Q: What does HSE12s give for the (010) surface plane of monoclinic ScHf5C6 (C2/m) (14.7 Å thin film)?
A: The E_vac − E_F is 3.86 eV.

Task: estimate the r2SCAN result for the (001) surface of ZrB12 (Fm-3m) (7.4 Å film).
Answer: E_vac − E_F 5.52 eV

Q: What does HSE06 give for the (11-20) surface plane of rhombohedral SrCaRhGa (R3m) (4.3 Å thin film)?
A: The E_vac − E_F is 2.62 eV.

Task: estimate the BEEF-vdW result for the (001) surface plane of orthorhombic Mg5In6Al (Immm) (6.8 Å thin film).
Answer: E_vac − E_F 4.09 eV

Q: What does PBEsol give for the (100) surface plane of tetragonal Sc3SiN (P4/mbm) (6.0 Å thin film)?
A: The E_vac − E_F is 2.67 eV.

Task: estimate the r2SCAN result for the (010) surface plane of orthorhombic W2Si (Fddd) (6.3 Å thin film).
Answer: E_vac − E_F 4.29 eV

Task: estimate the BEEF-vdW result for the (010) surface of Au3In5Sb (Imm2) (13.9 Å film).
Answer: E_vac − E_F 4.21 eV

Q: What does optB88-vdW give for the (100) surface plane of monoclinic Ba2In3Bi2 (C2/m) (11.5 Å thin film)?
A: The E_vac − E_F is 3.46 eV.

Q: What does PBEsol give for the (11-20) surface plane of rhombohedral SrAl (R-3m) (11.2 Å thin film)?
A: The E_vac − E_F is 3.16 eV.

Q: What does HSEsol give for the (010) surface plane of orthorhombic Ta2Au (Fmmm) (10.6 Å thin film)?
A: The E_vac − E_F is 4.61 eV.

Task: estimate the PBEsol result for the (010) surface plane of orthorhombic Y3Ir (Pnma) (4.6 Å thin film).
Answer: E_vac − E_F 2.78 eV

Q: What does HSE06 give for the (100) surface plane of orthorhombic ScNiSi3 (Cmmm) (3.8 Å thin film)?
A: The E_vac − E_F is 4.75 eV.

Task: estimate the HSE06 result for the (100) surface plane of tetragonal TaRuRhGa (I-4m2) (10.3 Å thin film).
Answer: E_vac − E_F 4.64 eV

Q: What does LDA give for the (11-20) surface plane of rhombohedral Ta4C2N (R-3m) (4.7 Å thin film)?
A: The E_vac − E_F is 3.71 eV.

Task: estimate the HSE06 result for an atomically thin sheet of trigonal Cr2PdTe6 (P-31m) (2-layer).
Answer: E_vac − E_F 5.36 eV

Q: What does r2SCAN give for the (010) surface plane of orthorhombic Mn6Ga5Al (Cmmm) (5.7 Å thin film)?
A: The E_vac − E_F is 4.35 eV.